First-principles data

When Ca$_{3}$Ni$_{3}$Pt$_{2}$O$_{12}$ [No. 12] is calculated with r2SCAN, the volumetric mass density is 5.69 g/cm3, the ΔE vs. competing phases is 117 meV atom⁻¹ and the E$_{coh}$ per atom is 4.82 eV/atom. We ran r2SCAN on Al(SeO3)Br·6H2O [R3] and found that its volumetric mass density is 2.40 g/cm3, its ΔE vs. competing phases is 39 meV atom⁻¹ and its E$_{coh}$ per atom is 3.73 eV/atom.